Computed values

According to r²SCAN with a full core hole, an O atom (neighbours Ga at 1.83 Å (which has 4 O), Ga at 1.84 Å (4 O)) in amorphous phase of In-Ga-Zn-O with 1:3:2 cation stoichiometry (non-defective cell, melt-quench realization 3, spectrum broadened by 1 eV, photon energies calibrated using the experimental ZnO peak) (remark: not checked against measurements; a learned potential made the glass) has an O K-edge absorption cross section at the 1st of 3 peaks of 0.89 Mb, an O K-edge absorption cross section at the 2nd of 3 peaks of 0.97 Mb and an absolute height of the 3rd of 3 oxygen K-edge absorption peaks of 0.73 Mb.
At the r²SCAN with a full core hole level, an O atom (of a hydroxyl; neighbours Zn at 2.10 Å (which has 4 O), In at 2.25 Å (6 O), In at 2.32 Å (6 O); H at 0.973 Å; 0.97 Å from the defect) at interstitial H (charge +1; as a hydroxyl; nearest metals Zn at 2.3 Å, Zn at 2.5 Å, In at 2.5 Å, In at 2.7 Å and In at 2.9 Å) in amorphous In-Ga-Zn oxide (In:Ga:Zn = 5:1:6) (1 eV broadening, energy scale calibrated to ZnO's measured peak) (remark: not checked against measurements; a learned potential made the glass) shows an O K-edge absorption cross section at the 1st of 2 peaks of 1.35 Mb and an O K-edge absorption cross section at the 2nd of 2 peaks of 1.13 Mb.
According to r²SCAN with half a core hole, an O atom (neighbours Ga at 1.84 Å (which has 4 O), Zn at 2.09 Å (4 O), In at 2.23 Å (6 O), In at 2.30 Å (6 O)) in amorphous In-Ga-Zn oxide (In:Ga:Zn = 2:1:2) (defect-free, quenched sample 4, 1 eV broadening, energy scale calibrated to ZnO's measured peak) (remark: not checked against measurements; a learned potential made the glass) has an O K-edge absorption cross section at the 1st of 4 peaks of 1.11 Mb, an O K-edge absorption cross section at the 2nd of 4 peaks of 0.93 Mb, an absolute height of the 3rd of 4 oxygen K-edge absorption peaks of 0.76 Mb and an O K-edge absorption cross section at the 4th of 4 peaks of 0.53 Mb.
At the r²SCAN with half a core hole level, the mean spectrum of 8 random O atoms in amorphous phase of In-Ga-Zn-O with 2:1:1 cation stoichiometry (non-defective cell, melt-quench realization 3, spectrum broadened by 1 eV, photon energies calibrated using the experimental ZnO peak) (remark: not checked against measurements; a learned potential made the glass) shows an O K-edge absorption cross section at the 1st of 2 peaks of 0.93 Mb and an O K-edge absorption cross section at the 2nd of 2 peaks of 0.92 Mb.